1. 6-cation-layer rutile (P42/mnm) GeO2(101) slab in vacuum, (2×1) surface cell of 46 Å², 2 H2O adsorbed per side: r2SCAN+rVV10 (remark: not checked against measurements; sensitive to the arrangement of H; the k-mesh can miss a band edge) average ionization potential of the two surfaces 7.29 eV, depth of the conduction band minimum below the vacuum level, averaged over both faces 4.87 eV, computed energy band gap (counting any surface states) 2.4 eV
2. bare Mo(110), MoO2Cl2 adsorbed on a full inhibitor layer of (diethylamino)trimethylsilane (bound by SiMe3(NEt2) → C4H10N* + SiC3H9*; 1.3 per nm²), 1.54 nm² cell: transition-state theory on rev-vdW-DF2//r2SCAN+rVV10 (remark: not checked against measurements; with estimated vibrations) activation energy of non-dissociative desorption at 400 °C (Arrhenius) 0.88 eV, log10[k_des,mol (s⁻¹)] at 250 °C 9.6, log10[k_des,mol (s⁻¹)] at 400 °C 11.6, log10[k_des,mol (s⁻¹)] at 550 °C 12.8
3. gas-phase ligand-exchange reaction MoO2F2 + Al(CH3)2Cl → MoO2ClF + Al(CH3)2F: ωB97X-D3(BJ) length of the reacting Mo–F bond in the first reactant 1.84 Å, Mayer bond order in reactant 1 of the Mo–F bond involved in the reaction 0.82, Hirshfeld atomic charge on molybdenum in reactant 1 1.10 e, bond distance d(Al–Cl) (reactant 2, reacting bond) 2.11 Å, Mayer's bond order for the reacting aluminum-chlorine bond in the second-listed reactant 1.14, Hirshfeld charge of the aluminum atom in the second reactant 0.58 e
4. clean RuAl(110) slab, surface Al atom (bonded to 6 Ru and 3 Al, and to C and S of the adsorbate; 0.2 Å below the adsorbate-free surface's top heavy atom) beside reacted thiophene (rearranged), adsorbed at a surface density of 1.00 × 10¹⁴ per cm²: PBEsol ΔSCF on r2SCAN+rVV10 geometries (remark: its lab check passed, but had no case like this; other products may be lower) Al 2p3/2 relative binding energy (substrate line set to zero) 0.51 eV
5. amorphous indium zinc oxide with an atomic In:Zn ratio of 1:1, In atom (bonded to 5 O at 2.08 to 2.14 Å), pristine structure from quench run 1: HSE06 on r2SCAN geometries (remark: such values missed their lab check, which had only other elements; a learned potential made the glass) ¹¹⁵In quadrupolar coupling constant C_Q 161 MHz
6. clean Ru(0001), bis(ethylcyclopentadienyl)ruthenium adsorbed on a full inhibitor layer of 2,2,6,6-tetramethyl-3,5-heptanedione (enol) (bound by Hthd → C11H19O2* + ½ H2; 1.9 per nm²), surface cell area 1.57 nm²: r2SCAN+rVV10 (remark: not checked against measurements) molecular ΔE_ads (negative for binding) -0.65 eV
7. α-quartz silica, phosphorus–nitrogen defect pair (P_Si–N_O), charge -1, spin 1/2, about C1 symmetry, nucleus: Si with 4 O at 1.60 to 1.63 Å, 2.98 Å from the atom with the most spin: DD-PBE0 on HSE06 geometries (remark: this charge is never the stable one; the isotropic part lacks core polarization) isotropic hyperfine constant a(²⁹Si) 14.6 MHz, ²⁹Si anisotropic HFCC A_aniso (A∥ = A_iso + 2A_aniso) 0.47 MHz
8. free-standing wurtzite (P6_3mc) AlN(10-10) slab with 2 cation layers, adsorbate-free: r2SCAN+rVV10 (remark: not checked against measurements; it may have no barrier to the lower form; only metastable) mean QTAIM charge of the cations in cation plane 1 from the surface (top and bottom averaged) 2.38 e